Simulation summary

Calculations on aqueous Si-O hydrolysis of low-k OSG (cluster model Si(CH3)(OH)2-OSiH3) (associative pathway in pure water, 2 extra explicit H2O) with DLPNO-CCSD(T)/CBS//B3LYP-D4 plus ωB97M-V/SMD solvation (remark: this method missed its lab check) yield a Gibbs free energy of the reactant complex relative to the separated reactants at 25 °C of 18.8 kJ mol⁻¹, a first transition-state Gibbs energy referenced to infinitely separated reactants (silicon–oxygen bond formation and 2 hydrogen transfers, 25 °C) of 123.1 kJ mol⁻¹, a ΔG(INT1, adduct) at 25 °C relative to separated reactants of 121.5 kJ mol⁻¹, a Gibbs free energy change from the separated reactants to the second intermediate, an adduct, at 25 °C of 61.4 kJ mol⁻¹, a ΔG(separated reactants → TS3, 25 °C) for Si–O cleavage coupled with 3 H transfers of 128.1 kJ mol⁻¹ and a Gibbs free energy of the product complex relative to the separated reactants at 25 °C of 32.6 kJ mol⁻¹. Calculations on a pair made of a Zn-for-Ga substitution and a Ga vacancy defect in zinc-blende GaAs in F-43m, cubic (M_tot = 1 μ_B at q = -1, M_tot = 0 μ_B at q = -2) with HISS (remark: the same atoms are lower as another defect; the spin is unsure; the pair isn't bound at some charges; such values missed their lab check) yield a relaxation energy in charge state -1, from the equilibrium geometry of charge state -2 of 0.25 eV, a mean number of phonons emitted (Huang–Rhys factor) on relaxing in charge state -1 from the charge -2 geometry of 19, an effective phonon energy at charge -1, -1/-2 configuration coordinate of 13 meV, a relaxation energy in charge state -2, from the equilibrium geometry of charge state -1 of 0.34 eV, a mean number of phonons emitted (Huang–Rhys factor) on relaxing in charge state -2 from the charge -1 geometry of 24 and an effective phonon energy at charge -2, -1/-2 configuration coordinate of 14 meV. With optB88-vdW on rev-vdW-DF2 geometries, we obtain for an ordered monolayer of the alcohol C10H5F17O (R-OH → RO* + ½ H2, R = 1H,1H,2H,2H-perfluorodecyl) on pristine (110) facet of Mo (remark: this kind of calculation missed its lab check) a surface density that minimises the energy per adsorbed molecule (2.38, 2.86 and 3.58 compared) of 2.86 molecules/nm². With HISS, we obtain for a Ga dangling bond (backed by three N) near the interface of SiO2 on the polar faces of Al0.25Ga0.75N (0.6 Å into the Al0.25Ga0.75N from interface 1, the metal face, (0001), of Al0.25Ga0.75N against SiO2, total charge 0, reaction: among the atoms of Ga• + NH3, a step that breaks N-H and forms Ga-H) (remark: one path at one site in one model; not checked against measurements) a ΔE = E_final − E_initial of 1.37 eV. Calculations on a C atom (bonded to 3 Si at 1.79 to 1.80 Å; 2.4 Å from the defect's centre; 1.0 Å into the 4H-SiC from the interface at the Si face (0001) of 4H-SiC) at a Si vacancy with added 2 H (charge -1; spin moment 1 μB; 3.4 Å into the 4H-SiC from the interface at the Si face (0001) of 4H-SiC) in a stack of SiO2/4H-SiC structure with polar interfaces with r2SCAN ΔSCF on HSE06 geometries (remark: atoms' shifts narrowly missed their lab check; one small model of the interface; the mean of any spin-split line) yield a C 1s core-level shift (CLS) referenced to the same atom in the defect-free cell of -2.15 eV. With RPBE ΔSCF on r2SCAN+rVV10 geometries, we obtain for a Zr atom (bonded to 4 Cl, and to 3 N of the surface) of intact adsorbed ZrCl4 on TiN(111) with a complete NH monolayer at the would-be N positions (adsorbed at an areal density of 1.08/nm²) (remark: not checked against measurements; an idealized termination; less sure for a transition metal in a compound) a work-function-corrected Zr 3d5/2 binding energy shift vs. Zr with 4 bonded Cl neighbours in ZrCl4 vapour (Φ of the adsorbate-free surface added) of -5.36 eV. Calculations on a surface O atom (bonded to H and 3 Y; donating an H bond to O; 0.6 Å below the adsorbate-free surface's top heavy atom) beside reacted EtOH (split into C2H5O (on Y) and H (on O)) on hydroxylated bixbyite Y2O3(111), with 3.1 bridging OH per nm² (coverage 0.52 per nm²) with r2SCAN ΔSCF on r2SCAN+rVV10 geometries (remark: its lab check passed, but had no case like this; other products may be lower) yield a binding energy Eb of the oxygen 1s level with respect to the vacuum level of the surface without adsorbates (calibrated to one measured line) of 535.24 eV, an EB(O 1s) − EB(substrate O 1s) of 2.35 eV, an initial-state part of BE(O 1s) − BE(substrate O 1s) of 1.15 eV and a final-state (screening) contribution to the O 1s binding energy shift from the substrate line of 1.20 eV. With DFT (r2SCAN), we obtain for the 24 In atoms in amorphous oxide with a metal composition of In:Ga:Zn = 2:1:3 (quenched structure 3, no defects) (remark: not checked against measurements; a learned potential made the glass) an average initial-state chemical shift in In 1s binding energy for the 8 sites that are 5-fold coordinated by oxygen, referenced to the mean over all indium sites of 0.08 eV and an average initial-state chemical shift in In 1s binding energy for the 14 sites that are 6-fold coordinated by oxygen, referenced to the mean over all indium sites of -0.07 eV. With r2SCAN+rVV10, we obtain for a gain peak (mostly the symmetric C-H stretch of CH3 bonded to C) in the infrared difference spectrum (after less before, reacting groups only, field normal to the surface, 20 cm-1 line width) of the step EtSH → SEt* + H* (EtSH dissociates at a bond to H) on pristine W(110) slab (1.1 nm² surface cell) (remark: such values missed their lab check in r2SCAN+rVV10; the product may have lower forms) a harmonic frequency of 3012 cm^-1. Calculations on a pair made of a Mg-for-Al substitution and a S-for-N substitution in 2H-AlN (charge +1, spin 1/2, about Cs symmetry, nucleus: N with 4 Al at 1.87 to 1.90 Å, 2.92 Å from the atom with the most spin, mean of 2 alike) with DD-PBE0 on HSE06 geometries yield an isotropic hyperfine parameter A_iso of ¹⁴N of 1.72 MHz, an axial part b of the ¹⁴N hyperfine interaction (A∥ = a_iso + 2b) of 2.52 MHz, an e²Qq/h (¹⁴N) of 0.14 MHz and a local spin population from Voronoi analysis of 0.043 electrons. With PBE0-D3(BJ)/SMD//B3LYP-D4 with no outer waters and a literature proton hydration energy, we obtain for the aqueous half-reaction [Cu(C2H3O2)3(H2O)2]⁻ + e⁻ ⇌ [Cu(C2H3O2)3]²⁻ + 2 H2O (ligand, in any protonation state: acetate) (remark: the same calculation in ωB97M-V/SMD missed its lab check; the method's mean absolute error on like measurements is 0.38 V) a standard electrode potential relative to the standard hydrogen electrode (SHE) of -0.37 V. Calculations on one impact of a neutral 5 eV F atom on free-standing single-layer graphene (incident along the normal, aimed at a point 0.1 Å from the highest C atom, on a line that passes 0.10 Å from C at the top and 1.36 Å from C at the top, slab at 0 K) with r2SCAN molecular dynamics (remark: not checked against measurements; an atom too slow to escape was removed all the same; one trajectory, not a mean) yield a number of substrate bonds left broken of 0.00. With DD-RSH-CAM, we obtain for a Ca-for-Hf substitution in ZrHfO4 in Cmmm, orthorhombic a trap level Et − Ev (-1/+1) of 1.36 eV, a trap depth Ec − Et (-1/+1) of 5.16 eV, a trap level Et − Ev (-2/-1) of 1.65 eV and a trap depth Ec − Et (-2/-1) of 4.87 eV. With ωB97X-D3(BJ), we obtain for an intermediate of the gas-phase insertion MoO2Br2 + SiHCl → MoO2(SiHBrCl)Br (singlet, with both the old and the new bonds) a relative entropy at 298 K and 1 bar (vs. separated reactants) of -163.3 J/(mol K) and a Hirshfeld fragment charge (first reactant) of -0.13 e. With r2SCAN ΔSCF on r2SCAN+rVV10 geometries, we obtain for a surface Ga atom (bonded to 2 O and 2 F, and to Cl of the adsorbate; 1.2 Å below the adsorbate-free surface's top heavy atom) beside reacted HfCl4 (split into Cl3Hf (on F and Ga) and Cl (on Ga)) on fluorinated β-Ga2O3(010), 2.9/nm² terminal F and 8.7/nm² bridging F (adsorbed at an areal density of 0.73/nm²) (remark: its lab check passed, but had no case like this; the surface is metastable, as it has a lower form; other products may be lower) an EB(Ga 2p3/2) − EB(substrate Ga 2p3/2) of 0.53 eV, an initial-state part of BE(Ga 2p3/2) − BE(substrate Ga 2p3/2) of 0.40 eV and a final-state (screening) contribution to the Ga 2p3/2 binding energy shift from the substrate line of 0.13 eV. Calculations on a C atom (bonded to 2 H, and to O and Al of the surface) of intact adsorbed CH2 on pristine α-Al2O3(0001) (adsorbed at an areal density of 0.73/nm²) with r2SCAN ΔSCF on r2SCAN+rVV10 geometries yield a binding energy Eb of the carbon 1s level with respect to the vacuum level of the surface without adsorbates (calibrated to one measured line) of 289.73 eV.